{"formula": "amorphous SiO2 film surface with an areal OH density of 4.1/nm²", "case": "reaction O-H* + MoO2Cl2 → O-MoO2Cl* + HCl at a full inhibitor layer of 2,2,6,6-tetramethyl-3,5-heptanedione (enol) (bound by Hthd + OH* → C11H19O2* + H2O; 1.4 per nm²), less one molecule per cell,, simulation cell cross-section 1.45 nm²", "xc": "r²SCAN+rVV10", "remark": "one patch of a glass that a learned potential made; the slab has a lower form", "reacting H–Cl bond distance at the saddle point [Å]": 1.49, "reacting Mo–O bond distance at the saddle point [Å]": 2.04, "reacting O–H bond distance at the saddle point [Å]": 1.27, "reacting Mo–Cl bond distance at the saddle point [Å]": 2.78}
{"formula": "amorphous Al2O3 with 7.2 OH per nm²", "case": "reaction [C6H5N]H* + HfCl4 → [C6H5N]HfCl3* + HCl at a full inhibitor layer of aniline (bound by aniline + OH* → C6H6N* + H2O; 4.5 per nm²), less one molecule per cell,, 1.11 nm² cell", "xc": "r²SCAN+rVV10", "remark": "one patch of a glass that a learned potential made; the slab has a lower form", "reacting H–Cl bond distance at the saddle point [Å]": 1.35, "reacting Hf–N bond distance at the saddle point [Å]": 2.08, "reacting N–H bond distance at the saddle point [Å]": 1.92, "reacting Hf–Cl bond distance at the saddle point [Å]": 2.68}